Computed values

Compound  Symmetry  System  Functional  Remark  Result
FrCsBr2Cl2  P-1  -  DFT-r2SCAN  -  ε∞ (isotropic average) 3.056; directionally averaged long-wavelength refractive index 1.748
BeZnTeS  Cm  -  DFT-r2SCAN  -  ε∞ (isotropic average) 6.529; directionally averaged long-wavelength refractive index 2.555
CdInGaSe2Te2  C2  ε_[001] = -1.2%, uniaxial  DFT-PBEsol  doubtful  ε∞ (isotropic average) 9.118; directionally averaged long-wavelength refractive index 3.020
Y3Sc2InN6  C2/m  ε_[010] = +1.2%, uniaxial  DFT-PBEsol  doubtful  ε∞ (isotropic average) 10.42; directionally averaged long-wavelength refractive index 3.227
MgCd2Zn2Se5  I-4m2  -  DFT-PBEsol  doubtful  ε∞ (isotropic average) 7.005; directionally averaged long-wavelength refractive index 2.647
Ag2CdSiS3Se  Cm  -  HLE16  -  ε∞ (isotropic average) 4.664; directionally averaged long-wavelength refractive index 2.160
Ga2STe2  Cm  -  DFT-PBEsol  -  ε∞ (isotropic average) 9.433; directionally averaged long-wavelength refractive index 3.071
Sr3AsBi  Pmmn  -  DFT-PBEsol  doubtful  ε∞ (isotropic average) 10.41; directionally averaged long-wavelength refractive index 3.226
Zn7Se4S2Te  Cm  -  DFT-PBEsol  doubtful  ε∞ (isotropic average) 7.350; directionally averaged long-wavelength refractive index 2.711
Ca2SnS3  Immm  -  r2SCAN+D3(BJ)-ATM  -  ε∞ (isotropic average) 7.923; directionally averaged long-wavelength refractive index 2.815
LiBa4AuC2O10  I-42m  -  r2SCAN+D3(BJ)  -  ε∞ (isotropic average) 3.519; directionally averaged long-wavelength refractive index 1.876; optical birefringence (extraordinary minus ordinary) -0.049
KTe  Pbam  (001) in-plane biaxial strain of -1.6%  DFT-PBEsol  doubtful  ε∞ (isotropic average) 8.826; directionally averaged long-wavelength refractive index 2.971
Pb3Zn2SeSTe3  Cm  -  DFT-PBEsol  doubtful  ε∞ (isotropic average) 13.18; directionally averaged long-wavelength refractive index 3.630
Pb2Cd2S3Se  R-3m  -  DFT-PBEsol  doubtful  ε∞ (isotropic average) 14.91; directionally averaged long-wavelength refractive index 3.862
Tl2HgSiSe4  I-42m  -  DFT-PBEsol  doubtful  ε∞ (isotropic average) 10.57; directionally averaged long-wavelength refractive index 3.251
Mg2Cd2SeS3  P1  -  r2SCAN+D4  -  ε∞ (isotropic average) 4.979; directionally averaged long-wavelength refractive index 2.232
KPt2Se3  R-3m  lattice fixed to that of RbPt2Se3  DFT-PBEsol  doubtful  ε∞ (isotropic average) 9.756; directionally averaged long-wavelength refractive index 3.123
Pb4CdTe2Se3  Cm  -  DFT-PBEsol  doubtful  ε∞ (isotropic average) 22.35; directionally averaged long-wavelength refractive index 4.727
Li2TiF6  P-31m  -  DFT (LDA)  -  ε∞ (isotropic average) 2.609; directionally averaged long-wavelength refractive index 1.615; optical birefringence (extraordinary minus ordinary) 0.019
Cs2NaRhCl6  Fm-3m  -  DFT-PBEsol  doubtful  ε∞ (isotropic average) 3.445; directionally averaged long-wavelength refractive index 1.856
Na4BaSb2  R-3m  -  DFT-PBEsol  doubtful  ε∞ (isotropic average) 10.09; directionally averaged long-wavelength refractive index 3.177
orthorhombic perovskite YInO3  -  -  SG4  -  ε∞ (isotropic average) 4.626; directionally averaged long-wavelength refractive index 2.151
Sr2PdPtO6  P312  -  DFT-r2SCAN  -  ε∞ (isotropic average) 4.625; directionally averaged long-wavelength refractive index 2.151
RbCsMgBr4  I4mm  -  DFT-PBEsol  -  ε∞ (isotropic average) 3.026; directionally averaged long-wavelength refractive index 1.740; optical birefringence (extraordinary minus ordinary) -0.022
Cs4TlBr5  I4  (001) in-plane biaxial strain of +1%  HLE16  -  ε∞ (isotropic average) 2.235; directionally averaged long-wavelength refractive index 1.495; optical birefringence (extraordinary minus ordinary) 0.002
In2AlGa3As6  P1  -  DFT-r2SCAN  doubtful  ε∞ (isotropic average) 11.32; directionally averaged long-wavelength refractive index 3.364
KLiCdO2  P3m1  -  r2SCAN+D3(BJ)  -  ε∞ (isotropic average) 3.647; directionally averaged long-wavelength refractive index 1.910
Cs2HgBr3Cl  Cm  -  DFT-PBEsol  doubtful: it relaxed to a cell whose proportions differ from the given one's by over 8%  ε∞ (isotropic average) 3.574; directionally averaged long-wavelength refractive index 1.890
AlInWO6  P312  -  r2SCAN+D3(BJ)  -  ε∞ (isotropic average) 5.246; directionally averaged long-wavelength refractive index 2.290; optical birefringence (extraordinary minus ordinary) 0.145
RbMgSb  P4/nmm  at 0.5 GPa  DFT-PBEsol  doubtful  ε∞ (isotropic average) 7.676; directionally averaged long-wavelength refractive index 2.771
KTlO2  P6_3/mmc  -  DFT-PBEsol  doubtful  ε∞ (isotropic average) 4.974; directionally averaged long-wavelength refractive index 2.230
Y6WO12  R-3  -  DFT-PBEsol  -  ε∞ (isotropic average) 4.615; directionally averaged long-wavelength refractive index 2.148; optical birefringence (extraordinary minus ordinary) -0.058